First-principles data

According to r2SCAN+rVV10 with HSE06 band edges, the Se vacancy (V(Se)) in Cs2Ac2ZrSe6 in C2/m, #12 (8j site at (0.21, 0.15, 0.69)) (remark: further charges may be stable) has a number of unpaired spins in charge state +2 of 0.00 and a number of unpaired spins in charge state +1 of 1.

At the r2SCAN with HSE06 band edges level, O on As's site in BeSiAsP in Cc shows a number of unpaired spins in charge state +1 of 0.00, a number of unpaired spins in charge state 0 of 1 and a number of unpaired spins in charge state -1 of 0.00.

According to r2SCAN+rVV10 with HSE06 band edges, S substituting for F (S(F)) in L-antimony(III) oxide fluoride (remark: further charges may be stable) has a number of unpaired spins in charge state +3 of 0.00, a number of unpaired spins in charge state +1 of 0.00, a number of unpaired spins in charge state 0 of 1 and a number of unpaired spins in charge state -1 of 0.00.

According to r2SCAN with HSE06 band edges, Al substituting for Zr (Al(Zr)) in Pb3ZrTi2O9 in Cm, #8 (remark: further charges may be stable) has a number of unpaired spins in charge state +1 of 0.00, a number of unpaired spins in charge state 0 of 1 and a number of unpaired spins in charge state -1 of 0.00.

According to r2SCAN with HSE06 band edges, Ge substituting for As (Ge(As)) in Ta4Co5As5 in I-4, #82 (Wyckoff position 8g (0.09, 0.21, 0.75)) has a number of unpaired spins in charge state +1 of 2, a number of unpaired spins in charge state 0 of 1 and a number of unpaired spins in charge state -1 of 0.00.

At the r2SCAN+rVV10 with HSE06 band edges level, the Cd vacancy (V(Cd)) in ordered Mg0.25Cd0.75Te in I-42m, #121 (crystallographic site 4d, (x, y, z) = (0, 0.5, 0.25)) (remark: further charges may be stable) shows a number of unpaired spins in charge state +2 of 0.00, a number of unpaired spins in charge state 0 of 0.00, a number of unpaired spins in charge state -1 of 1 and a number of unpaired spins in charge state -2 of 0.00.

According to r2SCAN with HSE06 band edges, Nb substituting for Hf (Nb(Hf)) in beta-strontium hafnium sulfide (remark: further charges may be stable) has a number of unpaired spins in charge state +1 of 0.00, a number of unpaired spins in charge state 0 of 1, a number of unpaired spins in charge state -1 of 2 and a number of unpaired spins in charge state -2 of 3.

At the r2SCAN+rVV10 with HSE06 band edges level, interstitial Bi in Ba4Bi2O in I4mm (remark: further charges may be stable) shows a number of unpaired spins in charge state +3 of 0.00, a number of unpaired spins in charge state +1 of 0.00, a number of unpaired spins in charge state 0 of 1 and a number of unpaired spins in charge state -1 of 0.00.

At the r2SCAN+rVV10 with HSE06 band edges level, K substituting for Ba (K(Ba)) in Ba3SnTeS4 in Cmcm, #63 (Wyck. 8f, x/a = 0, y/b = 0.35, z/c = 0.02) (remark: further charges may be stable) shows a number of unpaired spins in charge state 0 of 1 and a number of unpaired spins in charge state -1 of 0.00.

According to r2SCAN+rVV10 with HSE06 band edges, the Zn vacancy (V(Zn)) in Zn3BeTe4 in I-42m, #121 (2a position with (x, y, z) = (0, 0, 0)) has a number of unpaired spins in charge state -1 of 1 and a number of unpaired spins in charge state -2 of 0.00.

At the r2SCAN with HSE06 band edges level, Cl substituting for O (Cl(O)) in baddeleyite titania (4e (0.44, 0.18, 0.65)) (remark: further charges may be stable) shows a number of unpaired spins in charge state +1 of 0.00 and a number of unpaired spins in charge state 0 of 1.

At the r2SCAN with HSE06 band edges level, N on S's site in Cd4BeS5 in I-4 (site 8g at 0.08 0.82 0.79) (remark: further charges may be stable) shows a number of unpaired spins in charge state +2 of 1, a number of unpaired spins in charge state +1 of 0.00 and a number of unpaired spins in charge state -1 of 0.00.

At the r2SCAN with HSE06 band edges level, N on O's site in Sr3MgPtO6 in R-3c shows a number of unpaired spins in charge state +1 of 2, a number of unpaired spins in charge state 0 of 1 and a number of unpaired spins in charge state -1 of 0.00.

According to r2SCAN with HSE06 band edges, the K vacancy (V(K)) in potassium triniobate in Cmcm, #63 (remark: further charges may be stable) has a number of unpaired spins in charge state +1 of 0.00, a number of unpaired spins in charge state 0 of 1 and a number of unpaired spins in charge state -1 of 0.00.

At the r2SCAN with HSE06 band edges level, Zn vacancy in Ag2Zn3F8 in C2/m (site 2a at 0 0 0) (remark: further charges may be stable) shows a number of unpaired spins in charge state -1 of 1 and a number of unpaired spins in charge state -2 of 0.00.

According to r2SCAN with HSE06 band edges, the Ge vacancy (V(Ge)) in copper germanium sulphide in Imm2, #44 (remark: further charges may be stable) has a number of unpaired spins in charge state 0 of 0.00, a number of unpaired spins in charge state -1 of 3 and a number of unpaired spins in charge state -2 of 2.

According to r2SCAN with HSE06 band edges, Nb substituting for Hf (Nb(Hf)) in Ba2Hf3O8 in C2/m, #12 (4h site at (0, 0.26, 0.5)) has a number of unpaired spins in charge state +1 of 0.00, a number of unpaired spins in charge state 0 of 1, a number of unpaired spins in charge state -1 of 2 and a number of unpaired spins in charge state -2 of 3.

According to r2SCAN with HSE06 band edges, the Na vacancy (V(Na)) in Na3BP2 in P21/c, #14 (4e (0.22, 0.03, 0.39)) (remark: further charges may be stable) has a number of unpaired spins in charge state 0 of 1 and a number of unpaired spins in charge state -1 of 0.00.

At the r2SCAN with HSE06 band edges level, the N vacancy (V(N)) in wurtzite gallium(III) nitride (remark: further charges may be stable) shows a number of unpaired spins in charge state +3 of 0.00, a number of unpaired spins in charge state +1 of 0.00, a number of unpaired spins in charge state 0 of 1 and a number of unpaired spins in charge state -1 of 0.00.

At the r2SCAN with HSE06 band edges level, O vacancy in Sn2O(CN2) in Pccn (remark: further charges may be stable) shows a number of unpaired spins in charge state +2 of 0.00, a number of unpaired spins in charge state +1 of 1 and a number of unpaired spins in charge state 0 of 0.00.

According to r2SCAN with HSE06 band edges, interstitial P (P(i)) in chalcopyrite ZGP in I-42d, #122 has a number of unpaired spins in charge state +1 of 0.00, a number of unpaired spins in charge state 0 of 1 and a number of unpaired spins in charge state -1 of 0.00.

According to r2SCAN+rVV10 with HSE06 band edges, interstitial O (O(i)) in β-vanadia has a number of unpaired spins in charge state +2 of 0.00, a number of unpaired spins in charge state +1 of 1 and a number of unpaired spins in charge state 0 of 0.00.

At the r2SCAN+rVV10 with HSE06 band edges level, the Te vacancy (V(Te)) in ordered AgAlTe0.5Se1.5 in C2, #5 shows a number of unpaired spins in charge state +2 of 0.00, a number of unpaired spins in charge state 0 of 0.00, a number of unpaired spins in charge state -1 of 1 and a number of unpaired spins in charge state -2 of 0.00.

At the r2SCAN with HSE06 band edges level, N substituting for O (N(O)) in T-yttrium orthotantalate (remark: further charges may be stable) shows a number of unpaired spins in charge state +3 of 0.00, a number of unpaired spins in charge state +2 of 1, a number of unpaired spins in charge state 0 of 1 and a number of unpaired spins in charge state -1 of 0.00.